First-principles data

Formula & Symmetry & Functional & Remark & Energy at which direct absorption first reaches 1 per micrometre [eV] & Calculated absorption onset energy minus bandgap [eV] & Energy at which direct absorption first reaches 10 per micrometre [eV] & Direct-transition absorption coefficient α(589 nm) [per μm] & Limiting efficiency of a 0.5-micrometre-thick solar cell based on the direct absorption spectrum [%] \\
\hline
RbTbCdBr6 & P-31c & r2SCAN+rVV10 shifted to the HSE06 gap & 4f levels left out & 4.71 & 0.05 & 5.06 & 0.00 & 0.0 \\
Kurrol's salt (NaPO$_3$) & #14 & r2SCAN shifted to the HSE06 gap & - & 7.94 & 0.87 & 8.94 & 0.00 & 0.0 \\
Rb$_3$HoB$_2$O$_6$ & #164 & r2SCAN shifted to the HSE06 gap & 4f levels left out & 5.43 & 1.07 & 7.20 & 0.00 & 0.0 \\
C$_{13}$H$_{13}$NO$_3$ & #4 & r2SCAN+rVV10 shifted to the HSE06 gap & - & 4.44 & 0.26 & 5.16 & 0.00 & 0.0 \\
In2HfO5 & Pnma & r2SCAN shifted to the HSE06 gap & - & 3.31 & 0.19 & 4.34 & 0.00 & 2.0 \\
AcHBrCl & #160 & r2SCAN+rVV10 shifted to the HSE06 gap & - & 5.76 & 0.25 & 5.91 & 0.00 & 0.0 \\
CsTlZnCl4 & P21/m & r2SCAN+rVV10 shifted to the HSE06 gap & - & 4.85 & 0.05 & 5.66 & 0.00 & 0.0 \\
RbY(SeO3)2 & Pnma & r2SCAN shifted to the HSE06 gap & - & 5.96 & 0.22 & 6.11 & 0.00 & 0.0 \\
GaPb$_2$LiBr$_6$ & #146 & r2SCAN+rVV10 shifted to the HSE06 gap & - & 3.33 & 0.21 & 3.96 & 0.00 & 1.9 \\
C$_4$H$_5$N$_3$O$_5$ & #2 & r2SCAN+rVV10 shifted to the HSE06 gap & - & 3.67 & 0.06 & 3.72 & 0.00 & 0.6 \\
V$_2$Ba$_2$Te$_2$O$_{11}$ & #11 & r2SCAN shifted to the HSE06 gap & - & 4.79 & 0.20 & 4.83 & 0.00 & 0.0 \\
K2NaPbF8 & P2/m & r2SCAN shifted to the HSE06 gap & - & 4.17 & 0.10 & 5.46 & 0.00 & 0.0 \\
UCl3·7H2O & P-1 & r2SCAN+rVV10 shifted to the HSE06 gap & - & 2.95 & 0.16 & 7.56 & 0.00 & 3.4 \\
Sr$_2$CuH$_2$Se$_4$O$_{12}$ & #2 & r2SCAN shifted to the HSE06 gap & - & 4.17 & 0.06 & 4.17 & 0.00 & 0.0 \\
W$_4$U$_4$Li$_2$O$_{25}$ & #15 & r2SCAN shifted to the HSE06 gap & - & 4.00 & 0.12 & 4.33 & 0.00 & 0.0 \\
MoInBaF$_6$ & #147 & r2SCAN+U shifted to the HSE06 gap & - & 2.94 & 0.18 & 3.07 & 0.00 & 4.9 \\